First-principles data

Nd2Mn2AlGeSi2 [Amm2] / r2SCAN / B0: 86 GPa
Sr2YbSi3O9 [C2/c] / r2SCAN / B0: 82 GPa
Nb6WBi [Pm-3] / r2SCAN / B0: 184 GPa
NaRu3O8 [P-3m1] / r2SCAN / B0: 47 GPa
Ti2V4Mo3C9 [P-6m2] / r2SCAN / B0: 311 GPa
CuNi4O5 [C2/m] / r2SCAN+U / B0: 201 GPa
Fr2NiFeO4 [P21/m] / r2SCAN+U / B0: 73 GPa
SeI2O6 [C2/c] / r2SCAN+rVV10 / B0: 35 GPa